[r2SCAN meta-GGA] Sc2NiPd (P4/mmm): intraband plasma frequency = 6.21 eV, root mean square (RMS) electron velocity on the Fermi surface = 6.36 ×10⁵ m/s, figure of merit ρ_0λ = 8.37 ×10⁻¹⁶ Ω m², lowest plasma frequency ω_p = 6.19 eV, largest principal plasma frequency = 6.26 eV, product of resistivity and electron mean free path along the most favourable axis = 8.27 ×10⁻¹⁶ Ω m²
[r2SCAN meta-GGA] Mn4Rh3Pt (R-3m): shear modulus = 81.9 GPa, Young's modulus = 213 GPa, Poisson's ratio σ = 0.30, volumetric mass density = 10.5 g/cm³, inverse volume compressibility = 176 GPa, elastic anisotropy (universal index) = 0.93